Simulation summary

CH₃Cl/C49-TiSi₂(021) (Si-terminated, a < c < b) / detailed balance with unit sticking on rev-vdW-DF2 (remark: this method missed its lab check on binding energies) / common logarithm of the desorption rate coefficient k_des in s⁻¹ at 200 °C: 11.7 / common logarithm of the desorption rate coefficient k_des in s⁻¹ at 300 °C: 12.0 / common logarithm of the desorption rate coefficient k_des in s⁻¹ at 400 °C: 12.2
the gas-phase reaction AsH2(OMe) → AsH + MeOH / r2SCAN-D4//PBE0-D3(BJ) (remark: not checked against measurements) / 298 K reaction enthalpy: 136.0 kJ/mol
N_O in amorphous In-Ga-Zn-O (In:Ga:Zn = 5:1:6), at an O site originally bonded to Zn at 1.97 Å, In at 2.05 Å, In at 2.12 Å, Zn at 2.33 Å, Fermi level at the conduction band minimum, against ½N2 and ½O2 / DFT-HSE06 (remark: a learned potential made the glass; not checked against measurements, and a related check on crystals missed; a single hole may be bound too weakly; one site in one model) / energy required to form the defect in charge state 0: 4.59 eV
*SiClI₂ → *SiI₂ + *Cl on CoSi₂(111) (Si-terminated) / rev-vdW-DF2 (remark: not checked against measurements) / ΔE_r (each adsorbed species calculated separately): -0.02 eV
clean Cu(111), one impact of a neutral 25 eV H atom, incident along the normal, on a line that passes 0.71 Å from Cu at the top and 1.90 Å from Cu at the top, slab at 0 K, at the moment of the greatest force on the projectile / PBEsol on r2SCAN geometries (remark: not checked against measurements; one trajectory, not a mean; leaves out the loss to the electrons, which may be larger) / relative potential energy (reference: substrate at rest, projectile far from the surface): 9.95 eV
h-boron nitride [P6₃/mmc, no. 194], Bi_B defect / DD-RSH-CAM (remark: spin-orbit coupling matters here, and is left out) / transition level ε(1+/0) measured from the VBM: 0.76 eV / transition level ε(1+/0) measured down from the CBM: 5.97 eV / transition level ε(0/2−) measured from the VBM: 5.67 eV / transition level ε(0/2−) measured down from the CBM: 1.06 eV
bare TiN(100) substrate compared with an amorphous Si₃N₄ substrate exposing 4.3 NH₂ and 4.3 NH sites per nm², initial uptake of tricarbonyl(1,3-cyclohexadiene)ruthenium after the inhibitor pyridine (100 Pa; a layer with a one-molecule gap in each cell wherever it stays), p_precursor = 10 Pa / transition-state theory on rev-vdW-DF2//r2SCAN+rVV10 (no better than guessing on published processes) (remark: this method missed its lab check on sticking probabilities; first steps on ideal surfaces, not a film's selectivity; one patch of a glass that a learned potential made; the limits are for a further step that takes 1 s or no time; the slab has a lower form; this approach missed its lab check on selectivity; uptake on TiN(100) may be too low) / lower limit of log10 of the uptake rate on TiN(100) over that on Si₃N₄ at 250 °C: -8.6 / lower limit of log10 of the uptake rate on TiN(100) over that on Si₃N₄ at 350 °C: -9.6 / log10 of the TiN(100)/Si₃N₄ uptake rate ratio, upper limit, at 250 °C: -5.8 / log10 of the TiN(100)/Si₃N₄ uptake rate ratio, upper limit, at 350 °C: -5.2
amorphous In-Zn oxide (In:Zn = 2:1), O atom (bonded to 1 In and 3 Zn at 1.88 to 2.25 Å), defect-free, quenched sample 2 / LAK on r2SCAN geometries (remark: such values missed their lab check; a learned potential made the glass) / ¹⁷O quadrupole coupling constant (C_Q): 2.16 MHz
Si–O bond cleavage in Si(OH)₃-OAs(OH)₂ (a cluster model of As-doped oxide) by HF₂⁻ in aqueous solution, explicit solvation by 3 further H2O, 1 mol dm⁻³ etchant, by an associative mechanism / r2SCAN-D4/SMD//B3LYP-D4 (remark: this method missed its lab check) / overall free-energy barrier ΔG‡ (25 °C, largest climb from the reactants or any earlier minimum): 39.9 kJ/mol / log10 of the Eyring rate constant per bond (s⁻¹) at 25 °C and 1 M etchant: 5.8
a-InGaZnO₄ (cooling rate 3 K/ps), In atom (bonded to 6 O; 3.15 Å from the defect) at interstitial H (charge -1; as H on metal; nearest metals In at 1.8 Å, Zn at 1.9 Å, Zn at 2.1 Å, Zn at 2.3 Å and In at 3.2 Å) / DFT-r2SCAN (remark: such values missed their lab check, which had only other elements; a learned potential made the glass; usually not the lowest form at this charge; includes a lasting rearrangement of the glass) / C_Q (e²qQ/h) of ¹¹⁵In: -167 MHz / asymmetry η_Q of the quadrupole coupling tensor: 0.81
Br-adsorbed Si(100) (θ = 5.1 Br/nm², clean starting surface: p(2×2), buckled dimers), 1.18 nm^2 surface supercell / r2SCAN+rVV10 (remark: this method missed its lab check on level shifts) / energy of the highest occupied electronic state in the slab's upper half, with the vacuum level at zero: -5.84 eV / E_CBM − E_vac for the slab's top half: -4.83 eV
normal O site near the interface of an amorphous HfO₂ film on amorphous InGa₃Zn₂O₈, 3.4 Å into the amorphous HfO2 from interface 1, total charge +1, reaction: O-H → H on another O, sought towards the channel's middle / r2SCAN + harmonic transition-state theory (remark: one path at one site in one model; an end point may not be fully relaxed; may include a change elsewhere in the stack; only H's modes are counted; no tunnelling; not checked against measurements) / factor by which the forward reaction is faster with hydrogen than with deuterium at 125 °C: 1.4 / factor by which the forward reaction is faster with hydrogen than with deuterium at 400 °C: 1.4
O₂ dissociation (O₂* → 2 O*) on Ru(0001) with 1.9 preadsorbed acac ligands per nm², 1.59 nm² cell, acac: acetylacetonate / harmonic transition-state theory on RPBE//rev-vdW-DF2 (remark: an adsorbed state may be short-lived; no saddle, as the path falls straight to the products) / log10(k_f/s⁻¹) at 200 °C: 12.4 / log10(k_f/s⁻¹) at 300 °C: 12.5 / log10(k_f/s⁻¹) at 400 °C: 12.5
titanium-doped HfO₂ in the polar Pca2_1 phase, Ti on 6.25% of cation sites, -3% biaxially strained (111) film, disorder represented by a single Hf₃₀Ti₂O₆₄ SQS, concerted polarization flip via Pbcm as the oxygens pass between cations from one side of their plane to the other / DFT (LDA) (remark: not checked against measurements) / polarization switching barrier: 114.7 meV per formula unit / E_reversed − E_initial (dopants fixed in place): -4.5 meV per formula unit / ferroelectric polarization P_s along c, half of the total reversal 2P_s: 64.9 μC/cm2
amorphous oxide of In and Ga in the atomic ratio 1:2, O atom (bonded to 1 In and 2 Ga; to 2 In and 1 Ga without the defect; 2.06 Å from the defect) at an O vacancy (charge 0; the missing O was bonded to 2 In and 2 Ga; nearest metals Ga at 1.8 Å, In at 1.8 Å, Ga at 2.2 Å, In at 2.8 Å and Ga at 3.5 Å) / LAK on r2SCAN geometries (remark: such values missed their lab check; a learned potential made the glass; includes a lasting rearrangement of the glass) / ¹⁷O quadrupole coupling constant (C_Q): 4.26 MHz
CsCl-type NiAl(110) / one sheet of 2H-MoS2 / CsCl-type NiAl(110) junction, listed from the bottom up, matched at 9:12:9 surface cells, strained by up to 1.7%, each crystal's close-packed rows turned from the last one's by 14° then 14°, taking the sheet's zigzag rows / r2SCAN + Landauer transport (remark: this method missed its lab check on sharp joins of pure metals; an idealized interface) / Sharvin-corrected specific resistance: 2.75 fΩ m² / ⟨R⟩, average electron reflection probability: 73.9 % / specific Landauer conductance (per unit area): 0.2686 ×10¹⁵ S/m²